{"formula": "MnPd9Pt2 intermetallic", "sg": "P4/mmm", "xc": "r²SCAN", "zz component of the Pt electric-field-gradient tensor in its principal axis system [×10²¹ V/m²]": -1.36, "asymmetry parameter of the electric field gradient at Pt": 0.00}
{"formula": "CaScHfIr2 intermetallic", "sg": "I-4m2", "xc": "r²SCAN", "zz component of the Ir electric-field-gradient tensor in its principal axis system [×10²¹ V/m²]": -26.0, "asymmetry parameter of the electric field gradient at Ir": 0.06, "size of the Ir NMR quadrupolar coupling CQ [MHz]": 514, "highest ν_NQR(Ir) [MHz]": 257}